Crystal, Space group, Case, Theory, "Distance from the As atom to its nearest neighbour, Cu (charge +1) [Å]", Displacement of the As atom from the lattice site (charge +1) [Å], "Distance from the As atom to its nearest neighbour, Cu (charge 0) [Å]", Displacement of the As atom from the lattice site (charge 0) [Å], "Distance from the As atom to its nearest neighbour, Cu (charge -1) [Å]", Displacement of the As atom from the lattice site (charge -1) [Å]
Cu2O, "Pn-3m, cubic", As-on-O substitution (As_O), HSE06 hybrid DFT, 2.17, 0.49, 2.24, 1.08, 2.21, 0.25